Calculated properties

Calculations on thermal ALD of Co on Co(0001) from Co(iPr-amd)2, then O2 (doses: 10 Pa for 2 s then 100 Pa for 10 s, with 5 s purges, iPr-amd: N,N'-diisopropylacetamidinate) with a mean-field microkinetic model on optB88-vdW//rev-vdW-DF2 (worse than guessing on published processes) (remark: this model missed its lab check; the growth of metal is probably false, as such processes give oxides; the precursor already loosens a ligand as it lands; the model has no sink for the precursor's carbon, so any that stays limits growth; saturation is unsure, as dense layers rebuild the surface; no growth of Co, with solid Co3O4 favoured; that may be false, as this functional puts deposition too far uphill) yield a net Co loading per cycle at T = 100 °C of 0.00 atoms/nm², a net Co loading per cycle at T = 200 °C of 0.00 atoms/nm² and a net Co loading per cycle at T = 300 °C of 0.00 atoms/nm².
With a mean-field microkinetic model on RPBE//rev-vdW-DF2 (worse than guessing on published processes), we obtain for thermal ALD of CoSi2 on Co/Si-terminated CoSi2(110) from Co(EtCp)2, then SiH3CH3 (doses: 10 Pa for 2 s then 100 Pa for 10 s, with 5 s purges) (remark: this model missed its lab check; growth from the precursor alone may be false; the model has no sink for the precursor's carbon, so any that stays limits growth; no growth of CoSi2, with solid SiC favoured; that may be false, as this functional puts deposition too far uphill; not yet steady) a net Co loading per cycle at T = 100 °C of 0.00 atoms/nm² and a net Si loading per cycle at T = 100 °C of 0.0081 atoms/nm².